At the HSE06 level, AlInGaAsP2 [C2221] shows a volumetric mass density of 4.217 g/cc, a mean NN distance of 2.419 angstrom, an a-axis length of 5.673 angstrom, a unit-cell parameter b of 17.05 angstrom, a lattice constant c of 5.673 angstrom and a mean In–neighbor distance (4 nearest neighbors) of 2.571 angstrom.
According to PBEsol, AgNa2BiBr6 [R3] has a me* of 0.73 m_0.
According to r²SCAN, HfMnAu4 [P4/mmm] has a magnetization M of 0.70 μB per atom.
At the HSE06 level, SrCaIr4Ge4 [Cmmm] shows a lowest zone-centre optic mode frequency (negative when imaginary) of 81.32 cm⁻¹.